Simulation summary

orthorhombic SiGe [#25], +1.6% (001) biaxial strain | GFN1-xTB (tight binding) | energy relative to the unstrained cell 4.082 meV/atom | mean in-plane stress, positive in tension 1.727 GPa
cubic CaF2, +1.5% uniaxial deformation along [110] | DFT-PBE | energy relative to the unstrained cell 0.882 meV/atom | uniaxial stress, positive in tension 1.306 GPa
orthorhombic Sb3N5 [#63], -1.2% uniaxial deformation along [001] | DFT-PBEsol | energy relative to the unstrained cell 1.708 meV/atom | uniaxial stress, positive in tension -3.259 GPa
cubic Al3InP4 [#215], +1% uniaxial deformation along [001] | PET-OMAD-S (machine-learned potential) | energy relative to the unstrained cell 0.483 meV/atom | uniaxial stress, positive in tension 0.708 GPa
GeSi3 [P3m1], +2.4% biaxial strain in the (0001) plane, other dimensions held | PET-OMat-S (machine-learned potential) | energy relative to the unstrained cell 14.60 meV/atom | mean in-plane stress, positive in tension 4.453 GPa
orthorhombic Mg7ZnO8 [#65], -0.75% uniaxial deformation along [100] | DFT (LDA) | energy relative to the unstrained cell 0.578 meV/atom | uniaxial stress, positive in tension -2.473 GPa
ZrHfO4 [P-4m2], +2% biaxial strain in the (001) plane | rev-vdW-DF2 | energy relative to the unstrained cell 15.73 meV/atom | mean in-plane stress, positive in tension 10.95 GPa
monoclinic Cd3Zn2S3Se2 [#8], +2.25% uniaxial deformation along [001] | Stillinger-Weber (force field) | energy relative to the unstrained cell 3.724 meV/atom | uniaxial stress, positive in tension 2.212 GPa